{"formula": "Y-doped wurtzite Zn0.67Mg0.33O with Y on 8.33% of cation sites and charge-compensating vacancies on 4.17% of cation sites", "case": "stress-free, one quasi-random Zn26Mg16Y4O48 cell, single domain", "xc": "r²SCAN", "remark": "the same calculation in r2SCAN+rVV10 missed its lab check", "piezoelectric constant d33 [pm/V]": 20.9, "piezoelectric constant d31 [pm/V]": -9.7, "piezoelectric constant d15 [pm/V]": -13.4, "piezoelectric constant d33,f of a clamped film (along c) [pm/V]": 9.24}
{"formula": "wurtzite-type Al0.83Sc0.17N with indium substituted on 4.17% of the cation sites", "case": "stress-free, one quasi-random Al38Sc8In2N48 cell, single domain", "xc": "r²SCAN", "remark": "the same calculation in r2SCAN+rVV10 missed its lab check", "piezoelectric constant d33 [pm/V]": 9.2, "piezoelectric constant d31 [pm/V]": -3.6, "piezoelectric constant d15 [pm/V]": -2.8, "piezoelectric constant d33,f of a clamped film (along c) [pm/V]": 6.15}
{"formula": "zinc- and tantalum-codoped wurtzite AlN, with 16.7% and 8.33% of cation sites occupied, respectively", "case": "stress-free, one quasi-random Al36Zn8Ta4N48 cell, single domain", "xc": "HSE06", "remark": "the same calculation in r2SCAN+rVV10 missed its lab check", "piezoelectric constant d33 [pm/V]": 6.7, "piezoelectric constant d31 [pm/V]": -2.6, "piezoelectric constant d15 [pm/V]": -2.6, "piezoelectric constant d33,f of a clamped film (along c) [pm/V]": 4.87}
{"formula": "vacancy-compensated Ba-doped Pca2₁ ZrO2, Ba on 9.38% of cation sites and vacancies on 4.69% of O sites", "case": "stress-free, one quasi-random Zr29Ba3O61 cell, single domain, axis 1 the long one and 3 along the polarization as counted from fluorite", "xc": "r²SCAN", "remark": "not checked against measurements; the polar phase is strongly distorted", "piezoelectric constant d33 [pm/V]": -2.1, "piezoelectric constant d31 [pm/V]": 1.9, "piezoelectric constant d32 [pm/V]": -3.9, "piezoelectric constant d15 [pm/V]": 6.5, "piezoelectric constant d24 [pm/V]": 7.2, "piezoelectric constant d33,f of a clamped film (along c) [pm/V]": -2.83}